Calculated properties

The (100) facet of bismuth oxysulfide (space group No. 139) (thickness t = 3.8 Å) was studied in PBEsol, where its mean nearest-neighbour distance equals 2.251 Å, its film thickness measured between the outermost atomic centers equals 2.175 Å and its smallest interatomic separation equals 2.106 Å.
Zn-site Ga (Ga_{Zn}) (site 2 of 3) in Mg2Zn3O5 (space group No. 160) (1/9 substitution) was studied in PET-OMat-S (machine-learned potential), where its energy of substitution equals -0.04 eV.
Within PET-MAD-S 1.6 (machine-learned potential), Ga-site Cd (Cd_{Ga}) in GaAlSb2 (space group No. 160) (1/7 substitution) is found to have an energy of substitution of 0.45 eV.
Sb-site Sn (Sn_{Sb}) in cuprostibite (dicopper antimonide) (1/8 substitution) was studied in PBEsol, where its N(E) within ~0.4 eV of E_F equals 0.289 states/eV per atom.
Within PBE, a neutral Si-site vacancy (V_{Si}) (site 1 of 11) in GeSi11 (space group No. 156) (48-atom cell, Si-rich growth conditions) (remark: doubtful) is found to have a defect formation enthalpy ΔH_f of 2.84 eV.
C-site S (S_{C}) in Zr3CN (space group No. 161) (1/6 substitution) was studied in r2SCAN, where its energy of substitution equals -1.31 eV.
The (100) facet of CaAg (space group No. 63) (thickness t = 4.1 Å) was studied in PBE, where its surface energy σ equals 0.64 J/m².
Within LDA, a neutral Sc-site vacancy (V_{Sc}) (site 2 of 2) in GeSc4Te7 (space group No. 164) (supercell of 36 atoms) (remark: doubtful: the moment doesn't fit the electron count, so bands are partly filled on this k-mesh) is found to have a cell spin magnetic moment of 0.748 Bohr magnetons and a maximum site-projected spin moment of 0.203 Bohr magnetons.